r2SCAN-D4//ωB97X-D3(BJ) predicts that the gas-phase dissociative electron attachment e⁻ + TaCl5(NMe3) → TaCl5⁻ + NMe3 (remark: not checked against measurements) has a 0 K thermochemical threshold energy of -1.37 eV.

ωB97M-V//ωB97X-D3(BJ) gives the gas-phase dissociative electron attachment e⁻ + AlCl3(thf) → AlCl2(thf) + Cl⁻ (thf: tetrahydrofuran) (remark: not checked against measurements) a 0 K thermochemical threshold energy of 1.91 eV.

r2SCAN-D4//ωB97X-D3(BJ) predicts that the gas-phase dissociative electron attachment e⁻ + GaBr3(OMe2) → GaBr3⁻ + Me2O (remark: not checked against measurements) has a 0 K thermochemical threshold energy of -1.18 eV.

B2GP-PLYP-D3(BJ)//ωB97X-D3(BJ) predicts that the gas-phase ion-pair formation e⁻ + MoO2Cl2(NMe3) → MoO2Cl2⁻ + NMe3⁺ + e⁻ (remark: not checked against measurements) has a 0 K thermochemical threshold energy of 6.33 eV.

CCSD(T)//ωB97X-D3(BJ) predicts that the gas-phase ion-pair formation e⁻ + CHF2CHF2 → CHF2⁺ + CHF2⁻ + e⁻ (parent molecule: 1,1,2,2-tetrafluoroethane) (remark: not checked against measurements) has a 0 K thermochemical threshold energy of 12.00 eV.

PBE0-D3(BJ)//ωB97X-D3(BJ) gives the gas-phase ion-pair formation e⁻ + AlH3(NCMe) → AlH2(NCMe)⁺ + H⁻ + e⁻ (NCMe: acetonitrile) (remark: not checked against measurements) a 0 K thermochemical threshold energy of 8.15 eV.

r2SCAN-D4//ωB97X-D3(BJ) predicts that ion-pair production in the gas phase (e + Ge2H6 → GeH2(GeH3)⁺ + H⁻ + e) (remark: not checked against measurements) has a 0 K thermochemical threshold energy of 10.29 eV.

ωB97M-V//ωB97X-D3(BJ) gives the gas-phase dissociative ionization e⁻ + AlMe(OMe) → Al(OMe) + CH3⁺ + 2 e⁻ (remark: not checked against measurements) a 0 K thermochemical threshold energy of 10.98 eV.

r2SCAN-D4//ωB97X-D3(BJ) predicts that the gas-phase dissociative electron attachment e⁻ + ReO2(NMe2) → ReO(NMe2) + O⁻ (remark: not checked against measurements) has a 0 K thermochemical threshold energy of 6.02 eV.

PBE0-D3(BJ)//ωB97X-D3(BJ) gives the gas-phase dissociative electron attachment e⁻ + SF3Br → SF3 + Br⁻ (remark: not checked against measurements) a 0 K thermochemical threshold energy of -1.47 eV.

CCSD(T)//ωB97X-D3(BJ) gives SiF⁻ formation by electron attachment to gas-phase SiFI with loss of a neutral iodine atom (remark: not checked against measurements) a 0 K thermochemical threshold energy of 2.19 eV.

B2GP-PLYP-D3(BJ)//ωB97X-D3(BJ) gives ClO⁺ formation from gas-phase ClOF (e⁻ + ClOF → ClO⁺ + F + 2e⁻) (remark: not checked against measurements) a 0 K thermochemical threshold energy of 12.25 eV.

PBE0-D3(BJ)//ωB97X-D3(BJ) predicts that Ru⁻ formation from gaseous Ru(NH3) by electron attachment with loss of neutral NH3 (remark: not checked against measurements; a ground state's spin is unsure; an atom's spin-orbit lowering may be too small) has a 0 K thermochemical threshold energy of -0.37 eV.

r2SCAN-D4//ωB97X-D3(BJ) predicts that the gas-phase dissociative ionization e⁻ + CrOBr2 → CrBr2 + O⁺ + 2 e⁻ (remark: not checked against measurements) has a 0 K thermochemical threshold energy of 18.90 eV.

ωB97M-V//ωB97X-D3(BJ) predicts that the gas-phase dissociative ionization e⁻ + CrO2H(OiPr) → CrO2H⁺ (rearranged) + OiPr + 2 e⁻ (remark: not checked against measurements; the double hybrid and the other functionals disagree) has a 0 K thermochemical threshold energy of 10.57 eV.

ωB97M-V//ωB97X-D3(BJ) predicts that the gas-phase dissociative ionization e⁻ + CuCl(PF3) → CuCl + PF3⁺ + 2 e⁻ (remark: not checked against measurements) has a 0 K thermochemical threshold energy of 12.85 eV.

PBE0-D3(BJ)//ωB97X-D3(BJ) gives the dissociative (e,2e) reaction of gas-phase TiCl4 leading to neutral TiCl3 and the Cl⁺ ion (remark: not checked against measurements) a 0 K thermochemical threshold energy of 16.77 eV.

PBE0-D3(BJ)//ωB97X-D3(BJ) predicts that the gas-phase dissociative electron attachment e⁻ + HfF4(SMe2) → HfF3(SMe2) + F⁻ (remark: not checked against measurements) has a 0 K thermochemical threshold energy of 3.60 eV.

PBE0-D3(BJ)//ωB97X-D3(BJ) gives the gas-phase dissociative ionization e⁻ + HNO → NH + O⁺ + 2 e⁻ (remark: not checked against measurements) a 0 K thermochemical threshold energy of 18.75 eV.

PBE0-D3(BJ)//ωB97X-D3(BJ) predicts that the gas-phase dissociative electron attachment e⁻ + InH(NEt2) → In(NEt2)⁻ + H (remark: not checked against measurements) has a 0 K thermochemical threshold energy of 0.85 eV.

B2GP-PLYP-D3(BJ)//ωB97X-D3(BJ) predicts that electron-impact ion-pair formation from gas-phase Si2H5 producing SiH2⁻ and SiH3⁺ (remark: not checked against measurements) has a 0 K thermochemical threshold energy of 9.45 eV.

ωB97M-V//ωB97X-D3(BJ) gives the gas-phase dissociative electron attachment e⁻ + MoCpBr → MoBr + Cp⁻ (remark: not checked against measurements) a 0 K thermochemical threshold energy of 2.00 eV.

B2GP-PLYP-D3(BJ)//ωB97X-D3(BJ) predicts that dissociative attachment of a free electron to an isolated LiI molecule producing Li and I⁻ (remark: not checked against measurements) has a 0 K thermochemical threshold energy of 0.54 eV.

PBE0-D3(BJ)//ωB97X-D3(BJ) predicts that the dissociative attachment process e + CH2FCH2F → H⁻ + CH2FCHF in the gas phase (parent molecule: 1,2-difluoroethane) (remark: not checked against measurements) has a 0 K thermochemical threshold energy of 3.43 eV.

ωB97M-V//ωB97X-D3(BJ) gives the gas-phase dissociative ionization e⁻ + AlMe2(OEt) → AlMe(OEt)⁺ + CH3 + 2 e⁻ (remark: not checked against measurements) a 0 K thermochemical threshold energy of 9.81 eV.

PBE0-D3(BJ)//ωB97X-D3(BJ) gives the gas-phase dissociative ionization e⁻ + HOCl → OH + Cl⁺ + 2 e⁻ (remark: not checked against measurements) a 0 K thermochemical threshold energy of 15.29 eV.

ωB97M-V//ωB97X-D3(BJ) gives ion-pair production in the gas phase (e + SiFCl2I → SiFClI⁺ + Cl⁻ + e) (remark: not checked against measurements) a 0 K thermochemical threshold energy of 8.89 eV.

CCSD(T)//ωB97X-D3(BJ) predicts that the B(SiH3)⁻ + SiH3 channel of dissociative attachment to B(SiH3)2 in the gas phase (remark: not checked against measurements) has a 0 K thermochemical threshold energy of 2.27 eV.

CCSD(T)//ωB97X-D3(BJ) gives the gas-phase ion-pair formation e⁻ + AsO2 → AsO⁺ + O⁻ + e⁻ (remark: not checked against measurements) a 0 K thermochemical threshold energy of 10.50 eV.

r2SCAN-D4//ωB97X-D3(BJ) predicts that the dissociative attachment process e + SiBr3 → Br⁻ + SiBr2 in the gas phase (remark: not checked against measurements) has a 0 K thermochemical threshold energy of -0.84 eV.

ωB97M-V//ωB97X-D3(BJ) gives the gas-phase dissociative electron attachment e⁻ + AlMe2(SMe) → AlMe(SMe) + CH3⁻ (remark: not checked against measurements) a 0 K thermochemical threshold energy of 3.55 eV.

CCSD(T)//ωB97X-D3(BJ) predicts that the gas-phase dissociative ionization e⁻ + GaCl(OMe) → GaCl⁺ + OCH3 + 2 e⁻ (remark: not checked against measurements) has a 0 K thermochemical threshold energy of 11.44 eV.